DFT results

r2SCAN meta-GGA run on Cu2InGaSe4 (I-4, #82) finished: square root of the per-axis mean-square displacement (MSD) of Cu at 298 K = 0.132 angstrom, square root of the per-axis mean-square displacement (MSD) of In at 298 K = 0.108 angstrom, square root of the per-axis mean-square displacement (MSD) of Ga at 298 K = 0.102 angstrom, square root of the per-axis mean-square displacement (MSD) of Se at 298 K = 0.100 angstrom